NO adsorbate on TiN(111) capped with a saturated NH layer in place of the next N layer, coverage 1.08 per nm², intact | r2SCAN+rVV10 (remark: an idealized termination; a bond of the surface opens) | length of the shortest adsorbate-to-surface O-Ti bond 1.93 angstrom | length of the shortest adsorbate-to-surface N-Ti bond 1.91 angstrom | largest-magnitude change in N-O bond length on adsorption (signed) 0.184 angstrom
WOCl4 adsorbed on bare C54-TiSi2(001), coverage 0.64 per nm², intact | optB88-vdW (remark: the thin slab distorts; the surface is metastable, as it has a lower form) | length of the shortest adsorbate-to-surface O-Ti bond 1.86 angstrom